Computed values

S vacancy near the h-BN/monolayer MoS<sub>2</sub> interface, 1.5 Å into the monolayer MoS2 from interface 2, at a site bonded to 3 Mo / HSE06+D3(BJ) (remark: one site in one model; a broken-symmetry spin state; this method missed its lab check) / 95Mo isotropic hyperfine interaction at the main spin-bearing atom, charge state -1: 40.0 MHz